r2SCAN+rVV10//rev-vdW-DF2 gives the reaction Ir(CH2CHCH2)3* + O* → Ir(CH2CHCH2)2(CH2CCH2)* + OH* on Ir(111) (remark: this method puts whole depositions too far uphill) a surface reaction energy ΔE, each adsorbate in its own cell of -2.95 eV.
rev-vdW-DF2 gives splitting of chemisorbed CH₃C(C)CH₂ into adsorbed CH₃C(C)CH and a hydrogen adatom on Al-terminated RuAl(100) (remark: not checked against measurements) a surface reaction energy ΔE, each adsorbate in its own cell of 0.40 eV.
r2SCAN+rVV10//rev-vdW-DF2 gives N–O bond cleavage in adsorbed NO on Mo(110), leaving N* and O* (remark: not checked against measurements) a surface reaction energy ΔE, each adsorbate in its own cell of -3.37 eV.
RPBE//rev-vdW-DF2 predicts that Al(CH₃)* + H* → Al* + CH₄* on the Rh(111) surface (remark: this method puts whole depositions too far uphill) has a surface reaction energy ΔE, each adsorbate in its own cell of 0.64 eV.
RPBE//rev-vdW-DF2 predicts that cyclo[C(CH₂CH₃)CHCH(O)CHCH]* + O* → cyclo[C(CHCH₃)CHCH(O)CHCH]* + OH* on Ru(101̄1) (remark: not checked against measurements) has a surface reaction energy ΔE, each adsorbate in its own cell of 0.23 eV.
ωB97M-V//r2SCAN+rVV10 predicts that the reaction Si-H* + SiMe3(NMe2) → Si-NMe2* + SiHMe3 (SiMe3(NMe2) = (dimethylamino)trimethylsilane) on α-cristobalite SiO₂(101) surface with 4.9 Si-H groups per nm² (in-plane cell area 1.63 nm²) (remark: not checked against measurements) has a reaction energy from the separated reactants to the adsorbed products of -0.70 eV, a ΔE_r for non-interacting reactants going to non-interacting products of -0.32 eV and a reaction energy for desorption of the gaseous product of 0.37 eV.
ωB97M-V//r2SCAN+rVV10 with a CCSD(T) cluster correction predicts that the reaction N-SiH(NMe2)2* + H → N-Si(NMe2)2* + H2 (hydrogen abstraction by a radical; following N-H* + SiH(NMe2)3 → N-SiH(NMe2)2* + HNMe2; the grafted Si is bonded to one NH of the surface) on β-Si3N4(0001) with 6.0 NH2 and 6.0 NH per nm² (1.50 nm² cell) (remark: not checked against measurements) has an energy change on going from the separated reactants to the separated products of -0.40 eV, a reaction energy excluding product desorption (separated reactants to adsorbed products) of -0.46 eV and an energy cost of desorbing the gaseous product from the surface of 0.06 eV.
rev-vdW-DF2 gives the reaction Ti(N(CH3)2)3(Cp)* → Ti(cyclo[CCHCHCHCH])(N(CH3)2)3* + H* on Si-terminated C54-TiSi2(111) (remark: this method puts whole depositions too far uphill; the surface itself rearranges) a surface reaction energy ΔE, each adsorbate in its own cell of -0.01 eV.
optB88-vdW//r2SCAN+rVV10 predicts that the reaction Ru(tmm)(CO)3 → Ru(tmm)(CO)2* + CO* (Ru(tmm)(CO)3 = tricarbonyl(trimethylenemethane)ruthenium) at a full inhibitor layer of pivalic acid (bound by tBuCOOH → C5H9O2* + ½ H2; 3.9 per nm²), less one molecule per cell, on clean TiN(100) (in-plane cell area 1.78 nm²) (remark: not checked against measurements) has a reaction energy from the separated reactants to the adsorbed products of 1.72 eV.
ωB97M-V//r2SCAN+rVV10 gives the reaction [C2H5O]* + HfCl4 → Cl* + [C2H5O]HfCl3 at a full inhibitor layer of ethanol (bound by EtOH + OH* → C2H5O* + H2O; 4.1 per nm²) on a-TiO₂ with a surface OH coverage of 4.1 per nm² (in-plane cell area 1.46 nm²) (remark: not checked against measurements; one patch of a glass that a learned potential made) a ΔE_r for non-interacting reactants going to non-interacting products of -0.06 eV.
r2SCAN+rVV10 predicts that the reaction Mo(CO)6 → Mo(CO)5* + CO* at a full inhibitor layer of acetylacetone (enol) (bound by Hacac → C5H7O2* + ½ H2; 2.7 per nm²) on pristine W(110) (in-plane cell area 1.48 nm²) (remark: not checked against measurements; other bonds change too; the inhibitors move aside, over an unknown barrier) has a reaction energy from the separated reactants to the adsorbed products of -0.03 eV.
r2SCAN on r2SCAN+rVV10 geometries predicts that the reaction Al-O + HCl → Al-Cl + H-O of one molecule with one Al-O bond in Al₂O₃ glass (one bond chosen for a low-lying TS, d(Al–O) = 1.88 Å, ∠Al–O–Al = 94° and 131° from this bond, 5 O on the attacked Al, 3 Al on the leaving O) (remark: the same calculation in r2SCAN+rVV10 missed its lab check on reaction energies; a learned potential made the glass; other bonds change too; the search is unsure in glasses with a metal; the molecule falls apart with no barrier; the attacked bond doesn't fully break) has an energy of reaction from the separated gas molecule and glass, negative when energetically favored of -0.07 eV.
optB88-vdW//r2SCAN+rVV10 predicts that the reaction HfCl4 → HfCl3* + Cl* at a full inhibitor layer of aniline (bound by aniline + OH* → C6H6N* + H2O; 4.3 per nm²), less one molecule per cell, on a-InGaZnO₄ with a surface OH coverage of 6.9 per nm² (in-plane cell area 1.16 nm²) (remark: not checked against measurements; one patch of a glass that a learned potential made; the slab has a lower form) has a reaction energy from the separated reactants to the adsorbed products of -1.17 eV.